According to MACE-MPA-0+D3(BJ) (machine-learned potential), rhombohedral InAlS3 (space group #155) (remark: without LO-TO splitting) has a maximum zone-center phonon frequency (no LO-TO splitting) of 361 1/cm.

At the GGA-PBEsol level, rhombohedral Sc4InN5 (space group #166) (ε_biax = +3% in the (0001) plane) (remark: doubtful: two programs disagree under PBEsol) shows a strain energy of 28.15 meV per atom.